r²SCAN on HSE06 geometries predicts that the Ti-vacancy pair (Ti_Hf–Vac_O) in orthorhombic HfO2 [Pca21] (charge -1, spin 1/2, on the O site with 4 Hf at a mean 2.18 Å, about C1 symmetry, nucleus: O with 3 Hf at 2.09 to 2.25 Å and 1 Ti at 2.13 Å, 2.13 Å from the atom with the most spin) (remark: the electron may be partly the host's own) has an e²qQ/h for ¹⁷O of -1.21 MHz and an integrated spin magnetization in the atom's Voronoi volume of 0.029 electrons.
r²SCAN on HSE06 geometries predicts that Ca on Al's site next to Ge on Al's site in α-Al2O3 [R-3c] (charge -1, spin 1/2, about C3 symmetry, nucleus: O with 3 Al at 1.82 to 1.94 Å and 1 Ge at 2.05 Å, 2.05 Å from the atom with the most spin, mean of 3 alike) (remark: this charge is never the stable one) has an e²qQ/h for ¹⁷O of 2.35 MHz and an integrated spin magnetization in the atom's Voronoi volume of 0.117 electrons.